Calculations on Pb6CdTeO10 (space group C2221) with HSE06 with spin-orbit coupling yield a Rashba parameter at the valence band maximum (HSE06) of 0.16 eV Å, an overall single-axis fraction of the CBM spin texture (HSE06) of 62 %, an offset of the smallest direct gap above the band gap from the HSE06 hybrid functional with spin-orbit interaction of 0.18 eV, an overall uniaxial spin fraction at the valence band maximum in HSE06 of 95 % and a valley splitting at the valence band maximum (HSE06) of 0.000 meV. With r2SCAN, we obtain for BaAl2Ge2O8 (space group R-3) a ρ_calc of 4.61 g/cm3, a formation energy with respect to competing phases of 17 meV per atom and an atomization energy per atom of 5.73 eV atom⁻¹. With r2SCAN+rVV10, we obtain for LiBrCl2 (space group C2/m) a ρ_calc of 2.89 g/cm3, a formation energy with respect to competing phases of 30 meV per atom and an atomization energy per atom of 2.53 eV atom⁻¹. With r2SCAN+rVV10, we obtain for the cesium nickel arsenide Cs2NiAs2 (space group Cmcm) a magnetic moment per atom of 0.00 μB/atom. With r2SCAN, we obtain for K4Li3Be3(BF4)F12 (space group P-43n) an electronic contribution to the dielectric constant of 1.73. With r2SCAN, we obtain for B1 lithium bromide a magnetic moment per atom of 0.00 μB/atom. Calculations on the lithium aluminum phosphide Li3AlP2 (space group P-4m2) (temperature: 600, doping: 20) with scattering in proportion to the density of states in r2SCAN with spin-orbit coupling yield a Seebeck coefficient at 600 K and an electron concentration of 10²⁰ cm⁻³ with a scattering rate proportional to the density of states of -153 μV K⁻¹ and a p-type Seebeck coefficient S (10²⁰ cm⁻³, 600 K, DOS-proportional scattering) of 303 μV K⁻¹. Calculations on Nd4N3H (space group Pm-3m) with a learned potential, quasi-harmonic to first order, on a structure that the potential relaxed and DFT didn't yield an average linear thermal expansion coefficient at 300 K (machine-learning potential) of 9.5 ppm/°C, a mean α_L (ML potential, 300–1000 K) of 10.7 ppm/°C, a Grüneisen parameter γ at 300 K (MLIP) of 1.65, a constant-volume temperature derivative of pressure at 300 K from a machine-learned force field of 3.51 MPa/K, a linear thermal expansion coefficient along the a axis at 300 K from a machine-learning potential of 9.5 ppm/°C and a linear thermal expansion coefficient along the b axis at 300 K from a machine-learned potential of 9.5 ppm/°C. With PBE, we obtain for intermetallic Sc2Bi (space group I4/mmm) a highest magnetic moment on any atom of 0.40 μ_B, a J_s of 0.11 T, an absolute value of the spin polarization at E_F of 2 % and an energy change from FM to the most stable non-FM ordering of 1 meV per magnetic atom. Calculations on RbBiCl2F2 (space group Cmcm) with r2SCAN yield an electronic dielectric permittivity ε_el (r2SCAN meta-GGA) of 3.24. With PBEsol, we obtain for molybdenum diphosphide (space group P-6m2) a mean linear thermal expansion coefficient at 300 K (full QHA, PBEsol) of 4.5 ppm/°C and a PBEsol percentage of the other modes' thermal expansion cancelled at 300 K by phonons that stiffen on expansion of 0.0 %. Calculations on CsZrBrCl6 (space group P-1) with r2SCAN yield a ρ_calc of 2.80 g/cm3, a formation energy with respect to competing phases of 54 meV per atom and an atomization energy per atom of 3.44 eV atom⁻¹.